r²SCAN predicts that CuSeO3 [Pbca] has a m_e* of 4.60 m_e. r2SCAN+rVV10 predicts that C8H8N2Br2 [C2/m, no. 12] has a m_e* of 1.40 m_e. r²SCAN predicts that TcLaO4Br [C2/m, no. 12] has a m_e* of 4.80 m_e. r2SCAN+rVV10 gives C6H5NO4S [P2_1/c, no. 14] a m_e* of 6.40 m_e. r²SCAN gives Cu3Ho2RbS5 [Cmcm, no. 63] a m_e* of 0.68 m_e. r²SCAN predicts that MgBa3Ge2O8 [P-3, no. 147] has a m_e* of 0.42 m_e. r2SCAN+rVV10 predicts that UBa3Rb2S6 [C2/m, no. 12] has a m_e* of 8.70 m_e. r2SCAN+U predicts that Fe2Sr2BaO6 [I4/mmm, no. 139] has a m_e* of 1.10 m_e.